Simulation summary

[PBEsol ΔSCF on r2SCAN+rVV10 geometries] fluorinated monoclinic HfO2(001) with 7.6 × 10¹⁴ bridging F atoms/cm², C atom (in C5HF6O2; bonded to H and 2 C) of reacted hexafluoroacetylacetone (enol) (split into C5HF6O2 (on Hf) and H (on O)), coverage 0.95 per nm² (remark: not checked against measurements; one of several forms of this termination; the surface is metastable, as it has a lower form; other products may be lower): core-level C 1s binding-energy shift (relative to C bonded to H and 2 C in gaseous Hhfac) = -1.14 eV
[PBEsol ΔSCF on r2SCAN+rVV10 geometries] α-cristobalite SiO2(101) with 4.9 single silanols per nm², C atom (in C6H16HfN2O; bonded to 2 H, N and C; one of 2 alike) of the adsorbed product of the step O-Hf(NEtMe)3* + O → O-HfO(NEtMe)2* + NEtMe (earlier: Hf(NEtMe)4 binds at O-H and loses NEtMe as HNEtMe), coverage 0.61 per nm² (remark: not checked against measurements; the product may have lower forms): core-level C 1s binding-energy shift (relative to C bonded to 2 H, N and C in gaseous Hf(NEtMe)4) = 0.68 eV